Ca2Ge3O8 in C2/m by TASK => calculated excess of the least direct gap over the band gap in TASK 0.35 eV
BaZn2O3 in Cmc21 by TASK => calculated excess of the least direct gap over the band gap in TASK 0.00 eV
BeGeAsP in Cc by TASK => calculated excess of the least direct gap over the band gap in TASK 0.51 eV
Cu2GeTeS2 in Imm2 by TASK => calculated excess of the least direct gap over the band gap in TASK 0.27 eV
pyrite-type CdS2 by TASK => calculated excess of the least direct gap over the band gap in TASK 0.29 eV
M'-LuTaO4 in P2/c by TASK => calculated excess of the least direct gap over the band gap in TASK 0.31 eV
ZnIn2SnSb4 in I-42m by TASK => calculated excess of the least direct gap over the band gap in TASK 0.00 eV
Mg2HgS3 in Cmc21 by TASK => calculated excess of the least direct gap over the band gap in TASK 0.00 eV
defect chalcopyrite ZnGa2Te4 by TASK => calculated excess of the least direct gap over the band gap in TASK 0.12 eV
Zn3Al2Se6 in R3 by TASK => calculated excess of the least direct gap over the band gap in TASK 0.01 eV
Sr3MgTa2O9 in P-3m1 by TASK => calculated excess of the least direct gap over the band gap in TASK 0.24 eV
Ca2V2O7 in P-1 by TASK => calculated excess of the least direct gap over the band gap in TASK 0.03 eV